Computed values

Q: What does r2SCAN on HSE06 geometries give for rhenium replacing silicon in alpha-quartz SiO2 (charge +2, spin 1/2, about C2 symmetry, nucleus: O with 1 Si at 1.73 Å and 1 Re at 1.77 Å, 1.77 Å from the atom with the most spin, mean of 2 alike)?
A: The CQ(¹⁷O) is -4.35 MHz and the net unpaired spin inside the atomic Voronoi polyhedron is 0.098 electrons.

Q: What does r2SCAN+rVV10 give for an S atom (bonded to O of the surface) of adsorbed atomic S on a-HfO2 (6.7 OH/nm²) (θ = 0.84 nm⁻²) (remark: one small patch, and a learned potential made the glass; a bond of the surface opens)?
A: The S–O(surf) bond length is 1.74 Å and the vertical position with respect to the top non-H surface atom prior to adsorption is -0.8 Å.

Task: estimate the B3LYP-D4/C-PCM result for Y(OH)2(H2O)–OY(OH)2(H2O) + H2O (aqueous Y–O cleavage, Y2O3 cluster model) (neat H₂O, hydrolytic route, 3 added explicit H₂O) (remark: this method missed its lab check; the metal has fewer neighbors than in many solids, so may react far more easily than its film; the metal may hold too few waters; ωB97M-V's barriers on metals are below measured ones; forms with a further bridge, which can be much lower, were left out).
Answer: rise in G at 25 °C evaluated between the same two points as the ωB97M-V barrier 39.6 kJ mol⁻¹

Task: estimate the LAK on r2SCAN geometries result for an O atom (bonded to 3 In and 1 Zn; 2.61 Å from the defect) at an O vacancy holding one H (charge -1; as H on metal; the missing O was bonded to 1 In and 3 Zn; nearest metals Zn at 2.2 Å, Zn at 2.2 Å, Zn at 2.2 Å, In at 2.3 Å and Zn at 2.7 Å) in amorphous ternary oxide containing indium and zinc in a mole ratio of 1 to 1 (remark: such values missed their lab check; a learned potential made the glass; it may ionize in a larger cell; metals trap two of the electrons, and in HSE06 such forms are almost never as stable as charge +1).
Answer: ¹⁷O C_Q 3.18 MHz